[r2SCAN] Ga4AlGeSb4 in I-4: volume = 27.7 Å³/atom